Simulation summary

- Σ85 (13 1 0)[001] symmetric tilt grain boundary in bcc W: r2SCAN + Landauer transport (remark: this method missed its lab check; may not be converged) area-normalized resistance 0.399 fΩ m², mean electron reflection probability 26.0 %, Landauer–Büttiker conductance per unit area 0.6529 ×10¹⁵ S/m²
- [1-10] Σ3 asymmetric tilt GB of face-centered cubic Rh, boundary plane (22-1)/(001): PBEsol + Landauer transport (remark: the same calculation in r2SCAN missed its lab check) area-normalized resistance 0.340 fΩ m², average probability that an electron coming from the (22-1) grain is reflected 42.4 %, average probability that an electron coming from the (001) grain is reflected 45.4 %, Landauer–Büttiker conductance per unit area 1.292 ×10¹⁵ S/m²
- Σ13(320)[001] symmetric tilt GB in fcc Au: PBEsol + Landauer transport (remark: the same calculation in r2SCAN missed its lab check) area-normalized resistance 0.156 fΩ m², mean electron reflection probability 12.3 %, Landauer–Büttiker conductance per unit area 0.7859 ×10¹⁵ S/m²
- Σ83 (735)[11-2] symmetric tilt grain boundary in CsCl-type IrAl: PBEsol with spin–orbit coupling + Landauer transport (remark: the same calculation in r2SCAN missed its lab check on pure metals' clean boundaries; may not be converged) area-normalized resistance 8.87 fΩ m², mean electron reflection probability 73.2 %, Landauer–Büttiker conductance per unit area 0.08248 ×10¹⁵ S/m²
- Σ59 (553)[1-10] symmetric tilt grain boundary in rock-salt TaC: LAK + Landauer transport (remark: the same calculation in r2SCAN missed its lab check on pure metals' clean boundaries) area-normalized resistance 1.26 fΩ m², mean electron reflection probability 58.9 %, Landauer–Büttiker conductance per unit area 0.4658 ×10¹⁵ S/m²
- C54 TiSi2(001)/TiSi2(001) interface with 6.8 N atoms/nm², listed from the bottom up, close-packed rows parallel, with a the shortest axis and c the longest: r2SCAN + Landauer transport (remark: this method missed its lab check on sharp joins of pure metals; an idealized interface) area-normalized resistance 3.06 fΩ m², mean electron reflection probability 62.0 %, Landauer–Büttiker conductance per unit area 0.2027 ×10¹⁵ S/m²
- nickel-rich antiphase boundary in CsCl-type NiAl lying on (1 0 0) with a phase shift of 1/2[1 -1 1]: PBEsol + Landauer transport (remark: the same calculation in r2SCAN missed its lab check on pure metals' clean boundaries) area-normalized resistance 0.344 fΩ m², mean electron reflection probability 25.5 %, Landauer–Büttiker conductance per unit area 0.7397 ×10¹⁵ S/m²
- the Σ5 (740)/(810)[001] asymmetric tilt grain boundary in fcc Al: PBEsol + Landauer transport (remark: the same calculation in r2SCAN missed its lab check) area-normalized resistance 0.357 fΩ m², average probability that an electron coming from the (740) grain is reflected 33.9 %, average probability that an electron coming from the (810) grain is reflected 36.2 %, Landauer–Büttiker conductance per unit area 0.9816 ×10¹⁵ S/m²